{"compound": "sarcopside ferrous orthophosphate", "space_group": "P2₁/c", "system": "(100) face", "method": "DFT-r2SCAN", "surface energy σ [J/m2]": 0.51}
{"compound": "lanthanum gold germanide (La₂Au₅Ge₃)", "space_group": "Ibam", "system": "(101) face", "method": "DFT-r2SCAN", "surface energy σ [J/m2]": 0.89}
{"compound": "Rb₃BP₂", "space_group": "C2/c", "system": "(010) face", "method": "r2SCAN+rVV10", "surface energy σ [J/m2]": 0.30}
{"compound": "scandium aluminum fluoride (ScAlF₆)", "space_group": "Fm-3m", "system": "(100) face", "method": "DFT-r2SCAN", "surface energy σ [J/m2]": 0.77}
{"compound": "orthorhombic LISe", "system": "(010) face", "method": "r2SCAN+rVV10", "surface energy σ [J/m2]": 0.52}
{"compound": "Cu2HgSnTe2S2", "space_group": "Fmm2", "system": "(011) surface", "method": "r2SCAN+rVV10", "surface energy σ [J/m2]": 0.42}
{"compound": "cadmium niobate (Cd₂Nb₂O₇)", "space_group": "Fd-3m", "system": "(111) face", "method": "DFT-r2SCAN", "remark": "may be polar", "surface energy σ [J/m2]": 1.75}
{"compound": "K3Bi2I6Br3", "space_group": "P21/c", "system": "(001) surface", "method": "r2SCAN+rVV10", "surface energy σ [J/m2]": 0.14}
{"compound": "rutile iridium(IV) oxide", "system": "(310) face", "method": "r2SCAN+rVV10", "surface energy σ [J/m2]": 2.58}
{"compound": "Pt₆ZnIn intermetallic", "space_group": "Fm-3m", "system": "(111) face", "method": "DFT-r2SCAN", "surface energy σ [J/m2]": 1.45}
{"compound": "dihafnium nitride (Hf₂N)", "space_group": "Pnnm", "system": "(111) face", "method": "DFT-r2SCAN", "surface energy σ [J/m2]": 2.19}
{"compound": "strontium iron oxide (Sr₂Fe₂O₅)", "space_group": "Fmmm", "system": "(110) face", "method": "DFT-r2SCAN", "surface energy σ [J/m2]": 1.03}
{"compound": "niobium vanadium carbide (Nb₂VC₂)", "space_group": "R-3m", "system": "(01-18) face", "method": "DFT-r2SCAN", "surface energy σ [J/m2]": 2.30}
{"compound": "La₂MgAl₇ intermetallic", "space_group": "P-4m2", "system": "(111) face", "method": "r2SCAN+rVV10", "surface energy σ [J/m2]": 1.08}
{"compound": "lanthanum niobium nitride (LaNbN₂)", "space_group": "Pnma", "system": "(011) face", "method": "DFT-r2SCAN", "surface energy σ [J/m2]": 1.42}
{"compound": "lithium strontium phosphide (LiSrP)", "space_group": "P6₃/mmc", "system": "(10-10) face", "method": "DFT-r2SCAN", "surface energy σ [J/m2]": 0.83}
{"compound": "bismuth iridium oxide (BiIr₂O₆)", "space_group": "P-31m", "system": "(0001) face", "method": "r2SCAN+rVV10", "surface energy σ [J/m2]": 0.83}
{"compound": "copper iron tin sulfide (Cu₂FeSn₃S₈)", "space_group": "R-3m", "system": "(10-11) face, no spin", "method": "r2SCAN+rVV10", "remark": "may be polar", "surface energy σ [J/m2]": 0.62}
{"compound": "calcium scandium gallium oxide (CaScGaO₄)", "space_group": "R3m", "system": "(10-14) face", "method": "DFT-r2SCAN", "remark": "may be polar", "surface energy σ [J/m2]": 0.87}
{"compound": "ScAg2Cd", "space_group": "Fm-3m", "system": "(111) surface", "method": "DFT-r2SCAN", "surface energy σ [J/m2]": 1.29}
{"compound": "copper mercury indium telluride (CuHgInTe₃)", "space_group": "Cm", "system": "(111) face", "method": "r2SCAN+rVV10", "surface energy σ [J/m2]": 0.45}
{"compound": "Zn₄TeSe₃", "space_group": "P-43m", "system": "(210) face", "method": "r2SCAN+rVV10", "surface energy σ [J/m2]": 0.78}
{"compound": "CdSiN₂", "space_group": "Pna2₁", "system": "(100) face", "method": "DFT-r2SCAN", "surface energy σ [J/m2]": 1.72}
{"compound": "atokite (Pd₃Sn)", "system": "(111) face", "method": "DFT-r2SCAN", "surface energy σ [J/m2]": 1.28}